Simulation summary

At the PET-OMat-S (machine-learned potential) level, Cd3HgS3Se [P3m1] shows a bulk elastic modulus of 50 GPa.